{"formula": "SiSO", "sg": "#24", "xc": "LDA", "remark": "doubtful: the cell and its end members may not have kept one structure", "energy of mixing ΔE_mix (reference states: SiS2 and SiO2, both in space group I-42d) [meV/atom]": 92.94}